DFT results

r2SCAN predicts that NiSr$_{2}$O$_{4}$ [Cmce] has a magnetic moment per atom of 0.00 μ_B/atom.
r2SCAN gives MgNb8Ge4C6 [P2/m] a magnetic moment per atom of 0.00 μ_B/atom.
r2SCAN gives MgScTi2CN3 [P4/mmm] a magnetic moment per atom of 0.00 μ_B/atom.
HSE06 predicts that Mg15CdO16 [Im-3m] has a magnetic moment per atom of 0.00 μ_B/atom.
r2SCAN gives Bi$_{2}$Pt$_{5}$Hf [I4/mmm] a magnetic moment per atom of 0.00 μ_B/atom.
r2SCAN predicts that Zr$_{13}$Hf$_{7}$In$_{14}$N$_{30}$ [Pm] has a magnetic moment per atom of 0.00 μ_B/atom.
r2SCAN predicts that CuSrAs [P6$_{3}$/mmc] has a magnetic moment per atom of 0.00 μ_B/atom.
r2SCAN gives RhPtLiO$_{4}$ [P2/m] a magnetic moment per atom of 0.00 μ_B/atom.
r2SCAN predicts that Pt$_{6}$Sr$_{2}$Si [R$\bar{3}$m] has a magnetic moment per atom of 0.00 μ_B/atom.
r2SCAN gives MnCo4Pt3 [R-3m] a magnetic moment per atom of 1.56 μ_B/atom.
r2SCAN gives Zr$_{2}$Ca$_{3}$BaRb$_{4}$O$_{10}$ [C2] a magnetic moment per atom of 0.00 μ_B/atom.
r2SCAN+rVV10 gives Mo$_{30}$CsSb$_{12}$P$_{24}$ [Pmm2] a magnetic moment per atom of 0.00 μ_B/atom.
r2SCAN predicts that YSe [P6$_{3}$/mmc] has a magnetic moment per atom of 0.00 μ_B/atom.
r2SCAN+U gives TiZrO$_{4}$ [I4$_{1}$/a] a magnetic moment per atom of 0.00 μ_B/atom.
r2SCAN+rVV10 gives Zr2O3Te [P4/nmm] a magnetic moment per atom of 0.00 μ_B/atom.
r2SCAN gives Zr2Be4H3 [P6/mmm] a magnetic moment per atom of 0.00 μ_B/atom.
HSE06 predicts that ScZnCuO$_{3}$ [R3m] has a magnetic moment per atom of 0.00 μ_B/atom.
r2SCAN gives TiHf$_{3}$ [P6$_{3}$/mmc] a magnetic moment per atom of 0.00 μ_B/atom.
r2SCAN gives Be$_{2}$RuTa [Fm$\bar{3}$m] a magnetic moment per atom of 0.00 μ_B/atom.
r2SCAN+rVV10 gives YLa$_{3}$Te$_{6}$ [R3] a magnetic moment per atom of 0.00 μ_B/atom.
r2SCAN+U gives Al$_{7}$Fe$_{4}$CsO$_{17}$ [P6$_{3}$/mmc] a magnetic moment per atom of 0.00 μ_B/atom.
PBE0 predicts that BaCaH4 [P21/m] has a magnetic moment per atom of 0.00 μ_B/atom.
r2SCAN gives Al$_{2}$PbO$_{4}$ [Cmcm] a magnetic moment per atom of 0.00 μ_B/atom.
r2SCAN predicts that PtRu$_{2}$ [R$\bar{3}$m] has a magnetic moment per atom of 0.00 μ_B/atom.
r2SCAN predicts that WZn$_{3}$Mg$_{5}$Si$_{3}$O$_{17}$ [P1] has a magnetic moment per atom of 0.00 μ_B/atom.
r2SCAN gives AuBi [Cmcm] a magnetic moment per atom of 0.00 μ_B/atom.
r2SCAN+rVV10 gives Sn$_{3}$Ba$_{5}$O [I4/mcm] a magnetic moment per atom of 0.20 μ_B/atom.
r2SCAN+rVV10 gives perovskite HfCaO$_{3}$ a magnetic moment per atom of 0.00 μ_B/atom.
r2SCAN gives ScMg$_{3}$KSb$_{4}$O$_{15}$ [P$\bar{3}$] a magnetic moment per atom of 0.00 μ_B/atom.
r2SCANh predicts that SnZn$_{15}$P$_{8}$N$_{24}$ [P1] has a magnetic moment per atom of 0.00 μ_B/atom.
r2SCAN predicts that RuTa$_{3}$ [Fm$\bar{3}$m] has a magnetic moment per atom of 0.00 μ_B/atom.
r2SCAN predicts that Pb2Ta2O7 [C2] has a magnetic moment per atom of 0.00 μ_B/atom.